Computed values

r2SCAN + harmonic transition-state theory gives the •Ga≡As3 defect near the Al2O3/In0.5Ga0.5As(110) interface (0.8 Å into the In0.5Ga0.5As from interface 2, the lower (110) face of In0.5Ga0.5As against Al2O3, total charge 0, reaction: Ga-H → bare Ga + H in a nearby bond) (remark: one path at one site in one model; the bonds that change differ from those named; only H's modes are counted; no tunnelling; not checked against measurements) a hydrogen/deuterium rate ratio of the forward reaction at 125 °C of 1.8 and a hydrogen/deuterium rate ratio of the forward reaction at 400 °C of 1.6.